Computed values

Formula & Space group & Case & Method & Remark & Result \\
\hline
BaCrSeO6 & C2, monoclinic & neutral vacancy on the oxygen sublattice (V_O) (site 3 of 3), 27-atom cell & PBEsol+U & - & net spin magnetisation per cell 4 Bohr magnetons; max. atomic spin moment m_s 2.013 Bohr magnetons \\
VPt3S8 & P-3m1, trigonal & substitutional bismuth impurity at the platinum site (Bi_Pt) (site 1 of 2), 1 in 9 & SOGGA & doubtful & net spin magnetisation per cell 3.381 Bohr magnetons \\
hexagonal ZnIn2S4 & P-3m1, trigonal & substitutional arsenic impurity at the sulfur site (As_S) (site 1 of 4), 1 in 24 & DFT (LDA) & doubtful: the cells may differ in a second way, such as a distortion that only some of them made, so their differences needn't come from the stated change & net spin magnetisation per cell 0.404 Bohr magnetons; max. atomic spin moment m_s 0.091 Bohr magnetons \\
Cd3ZnS2Se2 & Amm2, orthorhombic & neutral vacancy on the cadmium sublattice (V_Cd) (next to 4 S and 2 Se), 32-atom cell & DFT (LDA) & doubtful: the moment doesn't fit the electron count, so bands are partly filled on this k-mesh & net spin magnetisation per cell 0.787 Bohr magnetons; max. atomic spin moment m_s 0.176 Bohr magnetons \\
Hf2ZrTiO8 & P-42m & neutral F interstitial, 24-atom cell & r2SCAN+D3(BJ) & - & net spin magnetisation per cell 1 Bohr magnetons; max. atomic spin moment m_s 0.114 Bohr magnetons \\
defect wurtzite HC2N3 & - & neutral native nitrogen interstitial (N_i), 48-atom cell & r2SCAN+D3(BJ)-ATM & - & net spin magnetisation per cell 1 Bohr magnetons; max. atomic spin moment m_s 0.275 Bohr magnetons \\
α-CuP2O4H4 & - & substitutional silicon impurity at the phosphorus site (Si_P), 25% Si & LDA+U & - & net spin magnetisation per cell 1 Bohr magnetons; max. atomic spin moment m_s 0.658 Bohr magnetons \\
tetragonal scheelite BiVO4 & I41/a & Cd substituting for V, 1 in 4 & TASK & - & net spin magnetisation per cell 1 Bohr magnetons; max. atomic spin moment m_s 0.237 Bohr magnetons \\
TeBr4 & C2/c, monoclinic & neutral vacancy on the bromine sublattice (V_Br) (1-fold site), 30-atom cell & r2SCAN+rVV10 & - & net spin magnetisation per cell 1 Bohr magnetons; max. atomic spin moment m_s 0.359 Bohr magnetons \\
cubic BAs & F-43m, cubic & substitutional platinum impurity at the boron site (Pt_B), 1 in 27 & DFT-PBEsol & doubtful & net spin magnetisation per cell 0.091 Bohr magnetons; max. atomic spin moment m_s 0.015 Bohr magnetons \\
NH4At & P-43m, cubic & substitutional oxygen impurity at the nitrogen site (O_N), 1 in 8 & DFT-PBEsol & doubtful & net spin magnetisation per cell 0.407 Bohr magnetons; max. atomic spin moment m_s 0.026 Bohr magnetons \\
stishovite (SiO2) & P42/mnm, tetragonal & substitutional arsenic impurity at the silicon site (As_Si), 1 in 8 & DFT-r2SCAN & doubtful & net spin magnetisation per cell 0.500 Bohr magnetons; max. atomic spin moment m_s 0.140 Bohr magnetons \\